DFT results

r2SCAN on r2SCAN+rVV10 geometries run on bare (111)-oriented rhodium surface, surface Rh atom (bonded to 9 Rh, and to O of the adsorbate; 0.1 Å above the adsorbate-free surface's top heavy atom; one of 6 alike) beside the adsorbed product of the step O2 → O* + O* (O2 dissociates at its O-O bond), adsorbate coverage of 1.01 per nm² (remark: the product may have lower forms) finished: ground-state q_Bader(Rh) = 0.20 e, Bader charge on Rh in the core-hole state, including the charge of the hole = 0.06 e, difference between the highest and lowest initial-state Rh 3d5/2 shifts of like atoms = 0.13 eV